Calculated properties

Task: estimate the r2SCAN+D3(BJ) result for Ti₂Pt₂S₃Se₅ (Pm) (under uniaxial strain of +1.5% in the [001] direction).
Answer: average volume per atom 21.1 Å^3/atom

Q: What does MACE-MPA-0 (machine-learned potential) give for Sc₃C₂ (P-3m1) (remark: without LO-TO splitting)?
A: The highest Γ-point phonon frequency is 533 1/cm.

Task: estimate the r2SCAN-L result for In₄Cu₄BiSb₃ (P-43m) (remark: doubtful).
Answer: electronic DOS in a window of about ±0.4 eV centered on the Fermi energy 0.494 states/eV per atom

Task: estimate the PBEsol result for Ca₂RhCuGa (Imm2) (at a pressure of 0.5 GPa).
Answer: calculated energy gap 0.00 eV

Q: What does r2SCAN+D3(BJ) give for TiSn2S2Se4 (C2/m)?
A: The E_f is -0.73 eV/atom.

Q: What does mBEEF give for PtLi₂In (P4/mmm) (fixed PtAu₂In cell)?
A: The calculated energy gap is 0.00 eV.

Task: estimate the r2SCAN result for LiYSn₂ (I4/mmm).
Answer: E_f -0.55 eV/atom

Task: estimate the revTPSS result for Sc2B (P-3m1).
Answer: electronic DOS in a window of about ±0.2 eV centered on the Fermi energy 1.148 states/eV per atom and average vF 2.039 10⁵ m/s